When Ru_Ga in hexagonal gallium nitride (charge +2, spin 1/2, about Cs symmetry, nucleus: Ga with 4 N at 1.92 to 2.05 Å, 3.24 Å from the atom with the most spin, mean of 2 alike) is calculated with PBEsol on HSE06 geometries, the e²qQ/h for ⁶⁹Ga is 30.8 MHz and the site spin magnetisation (Voronoi-cell integration) is 0.012 electrons. We ran DD-PBE0 on HSE06 geometries on Br_O in monoclinic gallium oxide (charge +2, spin 1/2, on the O site with 3 Ga at a mean 1.91 Å, about C1 symmetry, nucleus: Ga with 6 O at 1.90 to 2.08 Å, 2.08 Å from the atom with the most spin) (remark: this charge is never the stable one) and found that its e²qQ/h for ⁶⁹Ga is 14.0 MHz and its site spin magnetisation (Voronoi-cell integration) is -0.005 electrons.